According to r²SCAN ΔSCF on r²SCAN+rVV10 geometries, a C atom (bonded to 2 H and 2 C) of intact adsorbed (2,4-dimethylpentadienyl)(ethylcyclopentadienyl)ruthenium on SiO$_2$ (amorphous, dried, strained and exposed Si, free OH: 1.4/nm²) (θ = 0.69 nm⁻²) (remark: its lab check passed, but had no case like this; one small patch, and a learned potential made the glass; the surface is metastable, as it has a lower form) has a C 1s core-level binding energy (CLBE, from the surface's pre-adsorption vacuum level, aligned to one measured peak) of 292.24 eV.

At the RPBE ΔSCF on r²SCAN+rVV10 geometries level, a C atom (in C14H17Ru; bonded to 2 H and 2 C; one of 2 alike) of the adsorbed product of the step Ru(EtCp)2 → C14H17Ru* + H* (Ru(EtCp)2 dissociates at a C-H bond of an ethyl's CH3) on Ru(0001)-(2×2) with 0.25 ML of O in hcp sites (θ = 0.99 nm⁻²) (remark: its lab check passed, but had no case like this; the product may have lower forms) shows a C 1s binding energy (referenced to the Fermi level, calibrated to one measured line) of 284.79 eV.